| Crystal | Case | Method | Remark | Change in work function on coating (the step in the vacuum level, with no band bending) [eV] |
|---|---|---|---|---|
| bare rutile TiO2(110) | ordered monolayer of the thiol C8H18S (R-SH → RS* + H*, R = octyl, H* on a surface anion), 2.61 molecules per nm², 1 per cell | r2SCAN+rVV10 on rev-vdW-DF2 geometries | this kind of calculation missed its lab check; sensitive to the slab's thickness; such changes were mostly too negative | -0.69 |
| pristine (0001) face of the α polymorph of Al2O3 | ordered monolayer of the sulfonic acid C6H6O3S (R-SO3H → RSO3* + H*, R = phenyl, H* on a surface anion), 2.56 molecules per nm², 1 per cell | optB88-vdW on rev-vdW-DF2 geometries | this kind of calculation missed its lab check; such changes were mostly too negative | 0.24 |